DFT results

We ran derived from diffusion Monte Carlo on cohesion (with LDA's fixed nodes) and from the RPA on formation and cohesion (on r²SCAN's orbitals) on C4H12NBr (P4/nmm, no. 129) and found that its RPA underestimation of the cohesive energy is 0.23 eV per atom.